First-principles data

## monoclinic YMg3Pt2 (C2/m)
r2SCAN meta-GGA results
4d-projected electron count per Y site in the occupied bands: 2.2
normalized first moment of the occupied Y 4d projected density of states about EF: -2.73 eV
5d-projected electron count per Pt site in the occupied bands: 9.3
normalized first moment of the occupied Pt 5d projected density of states about EF: -3.46 eV

## orthorhombic La2RuIrIn4 (Amm2)
r2SCAN meta-GGA results
5d-projected electron count per La site in the occupied bands: 2.1
normalized first moment of the occupied La 5d projected density of states about EF: -2.80 eV
4f-projected electron count per La site in the occupied bands: 0.3
normalized first moment of the occupied La 4f projected density of states about EF: -1.70 eV
4d-projected electron count per Ru site in the occupied bands: 7.5
normalized first moment of the occupied Ru 4d projected density of states about EF: -1.97 eV

## hexagonal Yb5Pb3 (P63/mcm)
r2SCAN meta-GGA results
6p-projected electron count per Pb site in the occupied bands: 3.0
normalized first moment of the occupied Pb 6p projected density of states about EF: -1.59 eV

## monoclinic C9H8Cl2O (P21/c)
r2SCAN+rVV10 results
3p-projected electron count per Cl site in the occupied bands: 5.1
barycentre of the filled part of the Cl 3p band referenced to the valence band edge Ev: -2.52 eV

## Na3AuS2 (R-3c)
r2SCAN meta-GGA results
5d-projected electron count per Au site in the occupied bands: 9.5
barycentre of the filled part of the Au 5d band referenced to the valence band edge Ev: -3.34 eV
3p-projected electron count per S site in the occupied bands: 5.1
barycentre of the filled part of the S 3p band referenced to the valence band edge Ev: -1.60 eV

## monoclinic V3GaAl (C2/m)
r2SCAN meta-GGA results
3p-projected electron count per Al site in the occupied bands: 2.4
normalized first moment of the occupied Al 3p projected density of states about EF: -3.13 eV

## triclinic RbY(SeO3)Cl2 (P-1)
r2SCAN meta-GGA results
3p-projected electron count per Cl site in the occupied bands: 5.6
barycentre of the filled part of the Cl 3p band referenced to the valence band edge Ev: -0.64 eV
2p-projected electron count per O site in the occupied bands: 4.9
barycentre of the filled part of the O 2p band referenced to the valence band edge Ev: -2.44 eV

## rhombohedral NaSmS2 (R-3m)
r2SCAN meta-GGA results
5d-projected electron count per Sm site in the occupied bands: 1.8
3p-projected electron count per S site in the occupied bands: 4.9
barycentre of the filled part of the S 3p band referenced to the valence band edge Ev: -1.39 eV